DFT results

Crystal	Space group	System	Functional	Relative volume change [%]
tetragonal Pd₂EuGe₂	#129	at 8 GPa	GGA-PBE	-6.899